DFT results

formula & space group & system & functional & remark & result \\
\hline
hexagonal CSi & #186 & interstitial Ni atom at an edge-type threading dislocation (a-type), 4H form, slip vector 1/3⟨11-20⟩ on (1-100), line sense along [0001], best core structure found by energy, defect repeat distance along the line 10.1 Å & HSE06 on r²SCAN geometries & the same calculation in r2SCAN missed its lab check in Si; the clean core has a lower form, which was corrected for; may not be converged with the cell's size; a better reconstructed core would probably bind less & binding energy to the dislocation (positive if they attract, Fermi level 0.97 eV above the valence band) 6.37 eV; binding energy to the dislocation (positive if they attract, Fermi level 1.89 eV above the valence band) 6.64 eV \\
cubic InP & #216 & interstitial beryllium at the 90° Shockley partial with an indium core, Burgers vector 1/6⟨112⟩, line along ⟨110⟩, glide plane (111), core structure: glide set, with the double-period reconstruction, one defect per 16.7 Å of line & HSE06 on r²SCAN geometries & the same calculation in r2SCAN missed its lab check in Si; the clean core has a lower form, which was corrected for; the core shifts or is rebuilt, so it depends on the defects' spacing; includes the potential of a charged line, which depends on the cell & binding energy to the dislocation (positive if they attract, charge +2) 1.55 eV \\
cubic AsGa & #216 & As vacancy at the Ga-type core of a perfect 60-degree dislocation, Burgers vector 1/2⟨110⟩, line along ⟨110⟩, glide plane (111), core structure: glide set, with a 5/7 ring and a single period, one defect per 16.0 Å of line & HSE06 on r²SCAN geometries & the same calculation in r2SCAN missed its lab check in Si; includes the potential of a charged line, which depends on the cell & binding energy to the dislocation (positive if they attract, Fermi level 0.17 eV above the valence band) 1.37 eV; binding energy to the dislocation (positive if they attract, Fermi level 1.08 eV above the valence band) 2.27 eV \\
cubic Au & #225 & Ga_Au at the 60° 1/2⟨110⟩ dislocation, b = 1/2⟨110⟩, line direction ⟨110⟩, slip plane (111), defect spacing of 8.7 Å along the line & r²SCAN on PBEsol geometries & this method missed its lab check in other metals & binding energy to the dislocation (positive if they attract) 0.16 eV \\
cubic C & #227 & C on an interstitial site at the Shockley partial with a 30° angle between Burgers vector and dislocation line, Burgers vector 1/6⟨112⟩, line along ⟨110⟩, glide plane (111), core structure: glide set, with its core atoms paired along the line, one defect per 10.1 Å of line & dielectric-dependent r²SCAN hybrid on r²SCAN geometries & the same calculation in r2SCAN missed its lab check in Si & binding energy to the dislocation (positive if they attract, charge 0) 4.73 eV \\
cubic AlAs & #216 & zinc on the aluminum sublattice at the As-core 90° Shockley partial dislocation, Burgers vector 1/6⟨112⟩, line along ⟨110⟩, glide plane (111), core structure: glide set, with the double-period reconstruction, one defect per 16.1 Å of line & r2SCAN & this method missed its lab check in Si; includes the potential of a charged line, which depends on the cell & binding energy to the dislocation (positive if they attract, charge -1) 0.66 eV \\
hexagonal AlN & #186 & Al-site Mg at a full basal ⟨a⟩ screw dislocation, Burgers vector 1/3⟨11-20⟩, line along ⟨11-20⟩, core structure: shuffle set, in the middle of a six-membered ring, one defect per 12.4 Å of line & HSE06 on r²SCAN geometries & the same calculation in r2SCAN missed its lab check in Si & binding energy to the dislocation (positive if they attract, charge -1) 0.91 eV; binding energy to the dislocation (positive if they attract, charge 0) 1.46 eV \\
cubic GaSb & #216 & S_Sb at the Sb core of the 90° Shockley partial dislocation, Burgers vector 1/6⟨112⟩, line along ⟨110⟩, glide plane (111), core structure: glide set, with the double-period reconstruction, one defect per 17.3 Å of line & dielectric-dependent r²SCAN hybrid on r²SCAN geometries & the same calculation in r2SCAN missed its lab check in Si; includes the potential of a charged line, which depends on the cell; an electronic state is unsure & binding energy to the dislocation (positive if they attract, Fermi level at mid-gap, charge -1 at the core and +1 in the bulk) 1.11 eV \\
cubic Nb & #229 & substitutional Sn on the Nb site at the 1/2⟨111⟩ edge dislocation, b = 1/2⟨111⟩, line direction ⟨112⟩, slip plane (110), defect spacing of 8.0 Å along the line & r²SCAN on PBEsol geometries & this method missed its lab check in other metals & binding energy to the dislocation (positive if they attract) -0.01 eV \\
cubic Si & #227 & Bi substituting for Si at an undissociated screw dislocation, Burgers vector 1/2⟨110⟩, line along ⟨110⟩, core structure: glide set, reconstructed with a double period, one defect per 15.4 Å of line & r2SCAN & this method missed its lab check & binding energy to the dislocation (positive if they attract, charge +1) 0.41 eV \\
hexagonal GaN & #186 & yttrium on the gallium sublattice at a threading screw dislocation with b = [0001], b = [0001], line direction [0001], lowest-energy core found, one defect every 10.4 Å along the line & r2SCAN & this method missed its lab check in Si & binding energy to the dislocation (positive if they attract, Fermi level 1.02 eV above the valence band) 1.56 eV; binding energy to the dislocation (positive if they attract, Fermi level 2.25 eV above the valence band) 1.56 eV \\
GaP & F-43m & interstitial H at the P core of the Lomer edge dislocation, Burgers vector 1/2⟨110⟩, line along ⟨110⟩, glide plane (001), core structure: 5/7 ring, one defect per 15.4 Å of line & HSE06 on r²SCAN geometries & the same calculation in r2SCAN missed its lab check in Si; may be much too strong, as the cell's other dislocations add to the shear; includes the potential of a charged line, which depends on the cell; the crystal between the cell's cores is strongly sheared & binding energy to the dislocation (positive if they attract, Fermi level 0.37 eV above the valence band) 0.50 eV; binding energy to the dislocation (positive if they attract, Fermi level 1.59 eV above the valence band) 1.48 eV \\